[r²SCAN] InGaSn (space group I4mm): modulus of the gallium nuclear quadrupole coupling e²Qq/h = 8.14 MHz, highest-frequency Ga NQR line = 4.07 MHz, tin electric field gradient (V_zz) = -3.76 ×10²¹ V/m², η_Q(Sn) = 0.00
[r²SCAN] ScNi2B2 (space group I4/mmm): modulus of the nickel nuclear quadrupole coupling e²Qq/h = 1.86 MHz, highest-frequency Ni NQR line = 0.932 MHz, boron electric field gradient (V_zz) = -0.27 ×10²¹ V/m², η_Q(B) = 0.00, modulus of the boron nuclear quadrupole coupling e²Qq/h = 0.265 MHz, highest-frequency B NQR line = 0.132 MHz
[r²SCAN] HfZrTiZn (space group P4mm): modulus of the zirconium nuclear quadrupole coupling e²Qq/h = 7.22 MHz, highest-frequency Zr NQR line = 2.17 MHz, titanium electric field gradient (V_zz) = 0.98 ×10²¹ V/m², η_Q(Ti) = 0.00, modulus of the titanium nuclear quadrupole coupling e²Qq/h = 5.88 MHz, highest-frequency Ti NQR line = 1.26 MHz
[r²SCAN] VNi4Ga (space group C2/m): modulus of the gallium nuclear quadrupole coupling e²Qq/h = 13.8 MHz, highest-frequency Ga NQR line = 7.01 MHz
[r²SCAN] La2ONBr (space group C2/m): modulus of the nitrogen nuclear quadrupole coupling e²Qq/h = 0.859 MHz, highest-frequency N NQR line = 0.798 MHz, bromine electric field gradient (V_zz) = 1.89 ×10²¹ V/m², η_Q(Br) = 0.93, modulus of the bromine nuclear quadrupole coupling e²Qq/h = 14.1 MHz, highest-frequency Br NQR line = 7.98 MHz
[r²SCAN] NaDyS2 (space group R-3m): modulus of the sulfur nuclear quadrupole coupling e²Qq/h = 0.059 MHz, highest-frequency S NQR line = 0.029 MHz
[r²SCAN] LaLuS3 (space group Cmcm): modulus of the lutetium nuclear quadrupole coupling e²Qq/h = 723 MHz, highest-frequency Lu NQR line = 151 MHz
[r2SCAN+rVV10] CsLiTlCl3 (space group P2_1/m): modulus of the lithium nuclear quadrupole coupling e²Qq/h = 0.073 MHz, highest-frequency Li NQR line = 0.040 MHz, thallium electric field gradient (V_zz) = -5.90 ×10²¹ V/m², η_Q(Tl) = 0.44
[r2SCAN+rVV10] KLaGeSe4 (space group P21): modulus of the lanthanum nuclear quadrupole coupling e²Qq/h = 33.8 MHz, highest-frequency La NQR line = 7.09 MHz, germanium electric field gradient (V_zz) = -2.27 ×10²¹ V/m², η_Q(Ge) = 0.61, modulus of the germanium nuclear quadrupole coupling e²Qq/h = 10.8 MHz, highest-frequency Ge NQR line = 1.74 MHz
[r²SCAN] BaAcMnN4 (space group P2_1/m): modulus of the manganese nuclear quadrupole coupling e²Qq/h = 14.2 MHz, highest-frequency Mn NQR line = 4.23 MHz, actinium electric field gradient (V_zz) = -18.8 ×10²¹ V/m², η_Q(Ac) = 0.90
[r²SCAN] Ca2Pt4InSi3 (space group P-4m2): modulus of the indium nuclear quadrupole coupling e²Qq/h = 135 MHz, highest-frequency In NQR line = 22.5 MHz
[r2SCAN+rVV10] Fr4CuSb2Cl12 (space group C2/m): modulus of the antimony nuclear quadrupole coupling e²Qq/h = 94.3 MHz, highest-frequency Sb NQR line = 27.6 MHz
[r²SCAN] KNi2S2 (space group I4/mmm): modulus of the nickel nuclear quadrupole coupling e²Qq/h = 11.0 MHz, highest-frequency Ni NQR line = 5.50 MHz, sulfur electric field gradient (V_zz) = -2.90 ×10²¹ V/m², η_Q(S) = 0.00, modulus of the sulfur nuclear quadrupole coupling e²Qq/h = 4.87 MHz, highest-frequency S NQR line = 2.44 MHz
[r²SCAN] BiZnF5 (space group P21/c): modulus of the zinc nuclear quadrupole coupling e²Qq/h = 13.1 MHz, highest-frequency Zn NQR line = 3.77 MHz
[r²SCAN] ordered LaAg2Ga0.5Al1.5 (space group P-4m2): modulus of the gallium nuclear quadrupole coupling e²Qq/h = 15.6 MHz, highest-frequency Ga NQR line = 7.82 MHz
[r²SCAN] CaSc5In3 (space group P6_3/mcm): modulus of the indium nuclear quadrupole coupling e²Qq/h = 81.8 MHz, highest-frequency In NQR line = 12.5 MHz